Formula & Space group & System & Functional & Result \\
\hline
MgBeCu2F8 & P-1 & - & r²SCAN+SOC & maximum site-projected spin moment 0.794 μB; largest single-atom μ_orb (magnitude) 0.051 μB \\
InAl2N3 & I-4m2 & +1.5% uniaxial deformation along [110] & r2SCAN & unit-cell parameter a 3.245 Å; c 13.70 Å; mass density 4.856 g/cm3; mean nearest-neighbour distance 1.949 Å; shortest Al nearest-neighbour distance 1.908 Å; maximum first-shell bond length around aluminum 1.920 Å \\